First-principles data

PBEsol ΔSCF on r²SCAN geometries gives the vacancy–tantalum complex (VHf–TaHf) in ordered Hf0.5Zr0.5O2 [#7] (polar orthorhombic phase, Hf and Zr in alternate (001) planes, charge -1, atom: Hf with 6 O at 2.01 to 2.22 Å, 3.9 Å from the defect) (remark: such values missed their lab check, which had only other elements; the frozen core may make Hf's shifts 10 to 20% too large) a ΔBE(Hf 4f) vs. defect-free bulk of -0.03 eV.
PBEsol ΔSCF on HSE06 geometries predicts that a Hf atom (bonded to 6 O at 1.99 to 2.22 Å; 2.4 Å from the defect's centre; 1.7 Å into the amorphous HfO2 from the interface) at an O vacancy (charge +2; 0.1 Å into the amorphous Al2O3 from the interface) in a stack of amorphous HfO2/amorphous Al2O3 heterostructure (remark: atoms' shifts narrowly missed their lab check; one small model of the interface; includes a wider rearrangement of the stack; atoms move off their sites; a lower structure may be missing; the frozen core made Hf's shifts 21% too large in test molecules) has a Hf 4f core-level shift relative to the same atom in the defect-free structure of 0.32 eV, a Hf 4f core-level shift in the initial-state approximation, with respect to the same atom in the absence of the defect of 0.32 eV and a final-state relaxation contribution to the Hf 4f BE shift vs. the same atom with no defect of 0.00 eV.